First-principles data

amorphous In-Ga-Zn oxide (In:Ga:Zn = 4:1:1), O atom (bonded to 3 In; 3.10 Å from the defect) at an O vacancy holding one H (charge +1; as H on metal; the missing O was bonded to 4 In; nearest metals In at 2.1 Å, In at 2.3 Å, In at 2.5 Å, In at 2.6 Å and Ga at 3.3 Å)
functional: r²SCAN
remark: such values missed their lab check; a learned potential made the glass
¹⁷O quadrupolar coupling constant C_Q: 6.10 MHz
EFG asymmetry parameter η: 0.21

near-interface Ge dangling bond backed by three O, GeO2 on Ge(111), 5.9 Å into the amorphous GeO2 from interface 2
functional: TASK
remark: one site in one model; the same calculation in HSE06 missed its lab check
thermodynamic charge-state transition energy (0/-1) from the top of the germanium valence band: 0.38 eV

H interstitial near the o-Hf0.5Zr0.5O2(100)/a-SiO2 interface, 6.4 Å into the amorphous SiO2 from interface 1, bonded to 1 O at charge +1, bonded to 1 Si at charge -1
functional: r²SCAN
remark: one site in one model; a metastable level in HSE06; the H stays a proton, with its electrons on the stack's own atoms; its depth differs with its charge; the same calculation in HSE06 missed its lab check
defect charge transition energy (0/-1) above the valence band edge of orthorhombic Hf0.5Zr0.5O2: 3.03 eV

hydroxyl-terminated α-Al2O3(0001) (15.3 μ-OH/nm²), band of the O-H stretch of weakly hydrogen-bonded OH bonded to two Al (2 modes per cell) at the reacting site after the step O-H* + HfCl4 → O-HfCl3* + HCl, 1.4 nm² cell
functional: r2SCAN+rVV10
remark: the product may have lower forms
⟨d⟩ of the stretching bonds: 0.964 Å
longitudinal interatomic force constant (Cartesian IFC) of the bond: 47.7 eV/Å²
hydrogen-bonded H···Cl separation: 2.33 Å

a-SiO2 with 4.1 F atoms/nm², etch step (*O)2SiF2 + ClF3(g) → (*O)SiF3 + *OClF2 (ClF3 breaking the Si-O back bond), at the Si that starts bonded to F at 1.56, F at 1.58, O at 1.60 and O at 1.61 Å, whose 1.61 Å bond breaks, 1.45 nm² cell
functional: transition-state theory on r2SCAN+rVV10
remark: this method missed its lab check on barriers; a lower path may exist; one patch of a glass that a learned potential made; one site of one small amorphous model; the surface is metastable, as it has a lower form
log10(r/s⁻¹) for barrier crossing per vacant site from the gas at 1 Torr and 25 °C: -6.6
log10(r/s⁻¹) for barrier crossing per vacant site from the gas at 1 Torr and 250 °C: -3.5
log10(r/s⁻¹) for barrier crossing per vacant site from the gas at 1 Torr and 600 °C: -1.7
log₁₀ of the surface reaction rate constant k (s⁻¹) from the adsorbed state at 25 °C: -3.5
log₁₀ of the surface reaction rate constant k (s⁻¹) from the adsorbed state at 250 °C: 3.0
log₁₀ of the surface reaction rate constant k (s⁻¹) from the adsorbed state at 600 °C: 6.5

monoclinic ZrO2 (space group P21/c), C on O's site next to Sr on Zr's site, in its lowest form at each charge
functional: DD-r2SCAN
remark: its two charges lie on unlike sites or axes; not checked against measurements
acceptor level (0/1−) above Ev: 3.59 eV
pressure coefficient of ε(0/-1) − EV: 30 meV/GPa
rate of change with pressure of EC − ET for the (0/-1) level: -28 meV/GPa

amorphous In-Ga-Zn-O (In:Ga:Zn = 5:1:6), O atom (bonded to 1 In and 3 Zn; 2.63 Å from the defect) at an O vacancy with one H 2.1 Å away (charge -1; as H on metal; the missing O was bonded to 2 In and 2 Zn; the metals nearest to the vacant site are In at 1.4 Å, Zn at 2.2 Å, Zn at 2.6 Å, Zn at 2.7 Å and In at 2.7 Å)
functional: r²SCAN
remark: such values missed their lab check; a learned potential made the glass; the structure isn't a minimum in HSE06; it may ionize in a larger cell; metals trap two of the electrons, and in HSE06 such forms are almost never as stable as charge +1
¹⁷O quadrupolar coupling constant C_Q: -1.45 MHz
EFG asymmetry parameter η: 0.76

periclase (magnesia), zirconium dopant on a magnesium site, net spin 0 μB at charge +2 and 1 μB at charge +1
functional: DD-r2SCAN
remark: the carrier changes its orbital on the way; from an extrapolated curve; such barriers missed their lab check, and real ones can be far lower
classical activation energy for electron capture at charge +2, from the CC diagram: 0.32 eV

an N vacancy with added 2 H near the interface of Si3N4 on Si(001), 0.3 Å into the amorphous Si3N4 from interface 1
functional: HISS
remark: one site in one model; one charge is only metastable; the passivant doesn't stay bonded at the defect; a nearby site is lower; a lower state of another sort isn't counted; includes a wider rearrangement of the stack; the same calculation in HSE06 missed its lab check
thermodynamic charge-state transition energy (+1/0) from the top of the silicon valence band: 2.31 eV

hexagonal ruthenium metal (space group P63/mmc), substitutional-interstitial Mo-N pair (Mo on the Ru site), 96-site supercell, 3.63 Å apart, sharing 2 host neighbours, N beside 6 Ru
functional: r²SCAN
change in total relaxation volume on association of the two defects: -0.1 Å^3
largest shift in position of any host atom: 0.14 Å
partial charge on molybdenum from Bader analysis: 0.82 e
shortest molybdenum-ruthenium distance: 2.63 Å
displacement of Mo from the ideal lattice site: 0.02 Å
partial charge on nitrogen from Bader analysis: -1.09 e

amorphous In-Ga-Zn oxide (In:Ga:Zn = 2:3:1), In atom (bonded to 5 O; 2.68 Å from the defect) at interstitial H (charge -1; as a hydroxyl; nearest metals Zn at 2.4 Å, Ga at 2.6 Å, In at 2.7 Å, In at 2.8 Å and Ga at 3.0 Å)
functional: HSE06 on r2SCAN geometries
remark: such values missed their lab check, which had only other elements; a learned potential made the glass; it may ionize in a larger cell; metals trap two of the electrons, and in HSE06 such forms are almost never as stable as charge +1
¹¹⁵In NMR quadrupolar coupling parameter C_Q: -199 MHz

bare Ni(111), ordered monolayer of the thiol C11H24OS (R-SH → RS* + ½ H2, R = 11-hydroxyundecyl), 3.85 molecules per nm², 1 per cell
functional: BEEF-vdW on rev-vdW-DF2 geometries
remark: not checked against measurements; uncertain by about 0.2 μB
change in slab spin moment due to the molecular overlayer (ferromagnetic state): -0.2 μB per molecule

the reaction NiCp(NO)* → Ni(NO)* + (Cp)* on Al-terminated NiAl(100)
functional: optB88-vdW//rev-vdW-DF2
remark: the same calculation in rev-vdW-DF2 missed its lab check; it probably has a faster way to split; no saddle, and the path may rise further
Ea,app along the proposed path (gas-phase reactant as reference): -3.83 eV

non-crystalline Ga-Zn oxide of metal composition Ga:Zn = 1:1, O atom (bonded to 1 Ga and 3 Zn; 3.82 Å from the defect) at an O vacancy holding one H (charge -1; as H on metal; the missing O was bonded to 2 Ga and 1 Zn; nearest metals Zn at 1.7 Å, Ga at 1.7 Å, Ga at 2.1 Å, Zn at 3.4 Å and Ga at 3.5 Å)
functional: HSE06 on r2SCAN geometries
remark: such values missed their lab check; a learned potential made the glass; metals trap two of the electrons
¹⁷O quadrupolar coupling constant C_Q: 3.68 MHz

gaseous Mg(SiMe3)2⁺, doublet, cation of: bis(trimethylsilyl)magnesium
functional: ωB97X-D3(BJ)
zero-point vibrational energy (ZPVE): 6.078 eV

tetragonal hafnia (space group P42/nmc), interstitial cobalt
functional: HSE
remark: a lower state may be missing; less sure for a partly filled d or f shell; the host's gap may be too narrow; this method missed its lab check
triple acceptor level (2−/3−) above Ev: 5.71 eV
triple acceptor level (2−/3−) below Ec: 0.62 eV

SiH3CH3 adsorbate on Si-terminated Mo3Si(110) bearing 5.9 I atoms nm⁻², 1.35 nm² cell
functional: rev-vdW-DF2
remark: this method missed its lab check on clean surfaces; it binds differently on the clean surface
weakening of adsorption relative to the clean surface (positive if weaker): 1.21 eV

bixbyite In2O3 (space group Ia-3), Ga on In's site next to Mg on In's site, charge 0, spin 1/2, on the In site with 6 O at a mean 2.18 Å and the In site with 6 O at a mean 2.19 Å, about C1 symmetry, nucleus: O with 1 Ga at 2.15 Å, 1 Mg at 2.15 Å and 1 In at 2.33 Å, with the most spin
functional: r2SCAN on HSE06 geometries
remark: a lower, rearranged state exists
nuclear quadrupole coupling constant of ¹⁷O: -11.2 MHz
net spin within the atom's Voronoi cell: 0.676 electrons

amorphous In-Ga-Zn-O (In:Ga:Zn = 2:1:1), O vacancy holding one H (charge 0; with one electron trapped on metals)
functional: r²SCAN
remark: not checked against measurements; a learned potential made the glass; such forms are almost never the stable ones; some sites may ionize in a larger cell; some sites ionize in HSE06; some sites have a separate and much higher structure than the next lower charge's
standard deviation of the full EPR spectrum due to In, Ga and H hyperfine coupling, averaged over 12 sites: 265.5 mT
square root of the second central moment of the full In, Ga and H EPR hyperfine pattern, minimum over 12 sites: 42.9 mT
standard deviation σ of the entire electron paramagnetic resonance spectrum due to indium, gallium and hydrogen hyperfine splittings, largest of 12 sites: 741.8 mT
spread in overall ESR rms width from combined In, Ga and H hfs (1σ over 12 sites): 209.2 mT

Sn in place of one Si atom 4.5 Å below the Si-terminated hexagonal MoSi2(10-11) surface
functional: RPBE on rescaled rev-vdW-DF2 geometries
remark: the same calculation in rev-vdW-DF2 missed its lab check on pure metals
ΔE_sub for host + α-Sn(s) → Sn-substituted host + Si(s): 2.16 eV

amorphous In-Zn oxide (In:Zn = 1:2), Zn atom (bonded to 4 O; 3.68 Å from the defect) at an O vacancy with one H 2.9 Å away (charge -1; as H on metal; the missing O was bonded to 1 In and 3 Zn; the metals nearest to the vacant site are Zn at 1.5 Å, Zn at 1.6 Å, Zn at 1.9 Å, In at 2.7 Å and In at 2.9 Å)
functional: HSE06 on r2SCAN geometries
remark: such values missed their lab check; a learned potential made the glass; metals trap two of the electrons, and in HSE06 such forms are almost never as stable as charge +1; the sign means little, as η is near 1
⁶⁷Zn NQCC (C_Q): -17.5 MHz

zinc-blende ZnS, tin dopant on a sulfur site
functional: HSE
remark: a further charge may be stable
highest stable defect charge state: 4 e
lowest value of q among the stable charge states: -2 e

slab model of the orthorhombic Pca21 ZrO2 (001) surface (free-standing, 6 cation layers), polar axis c, 1×2 cell, with 2 × (OH⁻ added on the positive face and H⁺ added on the negative face), doped with 1 Al for Zr and 1 F for O per 53 Å² cell, dopants in the middle layers
functional: one-shot HSE06 on r2SCAN+rVV10 orbitals and geometries
remark: not checked against measurements; includes a rearrangement of a face
E_sol per Al (corundum + HF → monoclinic ZrO2 + H2O): -0.210 eV per Al

gaseous WCl5(thf), name: pentachloro(tetrahydrofuran)tungsten
functional: ωB97M-V//ωB97X-D3(BJ)
W 5d contribution to the orbital from which the electron is removed in vertical ionisation: 62 %
Cl 3p contribution to the orbital from which the electron is removed in vertical ionisation: 34 %
RMS radius of the vertically ionized orbital: 1.8 Å

zircon (ZrSiO4), complex formed by an oxygen-site vacancy and interstitial hydrogen, charge -2, spin 1/2, about C1 symmetry, nucleus: Zr with 1 H at 1.87 Å and 6 O at 2.23 to 2.66 Å, with the most spin
functional: PBEsol on HSE06 geometries
remark: hardly checked against measurements for such a metal; the orbital term is left out, and may be large; the isotropic part lacks core polarization
b(⁹¹Zr) (axial hf coupling, A∥ = a + 2b): 12.5 MHz

hydroxylated anatase TiO2(001), with 4.7 terminal OH per nm², surface Ti atom (bonded to 5 O, and to N of the adsorbate; 1.5 Å below the adsorbate-free surface's top heavy atom) beside intact adsorbed imidazole, coverage 0.78 per nm²
functional: r2SCAN ΔSCF on r2SCAN+rVV10 geometries
remark: the real surface's full reconstruction is left out; less sure for a transition metal in a compound
ΔBE(Ti 2p3/2) vs. the substrate peak: -0.02 eV
initial-state contribution to the Ti 2p3/2 core-level shift relative to the substrate peak: -0.15 eV
final-state contribution to the Ti 2p3/2 core-level shift relative to the substrate peak: 0.13 eV

non-crystalline Ga-Zn oxide of metal composition Ga:Zn = 2:1, Ga atom (bonded to 4 O; 3.66 Å from the defect) at an O vacancy (charge 0; the missing O was bonded to 3 Ga; nearest metals Ga at 1.4 Å, Ga at 2.2 Å, Ga at 2.8 Å, Zn at 3.3 Å and Ga at 3.3 Å)
functional: LAK on r2SCAN geometries
remark: such values missed their lab check; a learned potential made the glass
⁷¹Ga quadrupolar coupling constant C_Q: -10.2 MHz

Zn2SnO4 (space group P4122), interstitial C
functional: r²SCAN
r_min(C–O), charge state q = +4: 1.30 Å
r_min(C–O), charge state q = +2: 1.29 Å
r_min(C–O), charge state q = +1: 1.19 Å
r_min(C–O), charge state q = 0: 1.24 Å

silicon (100) surface in the 2×1 reconstruction with one chlorine atom at each end of every dimer, etch step Cl2(g) → Cl (held as an anion, near the surface but with no covalent bond to it) + Cl (on the site's own Si and its neighbour Si), with the surface's Si-Si (the named bond) parted (the first reaction of Cl2 near the Si-Si dimer bond of (*Si)2(*SiCl)SiCl; biaxially strained by -2%), 1.14 nm² cell
functional: HSE06-D3(BJ)//r2SCAN+rVV10
remark: not checked against measurements
E_ads of the reactant (negative if bound): -0.18 eV
reaction energy from separated reactants to product: 0.16 eV

non-crystalline Ga-Zn oxide of metal composition Ga:Zn = 1:5, O atom (neighbours Zn at 1.92 Å (which has 3 O), Zn at 1.92 Å (5 O), Zn at 1.95 Å (4 O), Zn at 1.96 Å (3 O); 2.53 Å from the defect) at an O vacancy holding one H (charge -1; as H on metal; the missing O was bonded to 4 Zn; nearest metals Zn at 1.6 Å, Zn at 1.7 Å, Zn at 1.7 Å, Zn at 2.2 Å and Zn at 3.5 Å)
functional: HSE06 on r2SCAN geometries
remark: such values missed their lab check; a learned potential made the glass; metals trap two of the electrons, and in HSE06 such forms are almost never as stable as charge +1
¹⁷O quadrupolar coupling constant C_Q: -1.36 MHz
EFG asymmetry parameter η: 0.19

ordered Hf0.5Zr0.5O2 (space group Pc), complex formed by interstitial hydrogen and interstitial hydrogen, polar orthorhombic phase, Hf and Zr in alternate (001) planes, charge -2, C1 symmetry, local vibrational mode: the 2nd highest of 6
functional: r²SCAN
ω_harm: 1576 1/cm
ω_harm (96-site cell, 1 k-point): 1577 1/cm
harmonic vibrational frequency of the doubly deuterated defect (both H → D): 1124 1/cm

amorphous InGaZnO4 (cooled at 3 K/ps), O atom (neighbours Zn at 1.88 Å (which has 4 O), In at 2.09 Å (5 O), In at 2.09 Å (6 O)), defect-free, quenched sample 8, 1 eV broadening, energy scale calibrated to ZnO's measured peak
functional: r2SCAN with a full core hole
remark: such values missed their lab check; a learned potential made the glass
oxygen K-edge photoabsorption onset (defined by σ reaching 0.25 Mb): 531.37 eV
spectral centroid Ec of the oxygen K-edge absorption in the range 528 to 548 eV: 538.26 eV
O K-edge XANES peak energy (peak 1 of 4): 532.6 eV
energy of the 2nd of 4 peaks in the O K-edge XANES: 534.6 eV
E_peak (O K-edge absorption, peak 3 of 4): 538.1 eV
oxygen K-edge absorption peak energy (4th of 4 peaks): 540.0 eV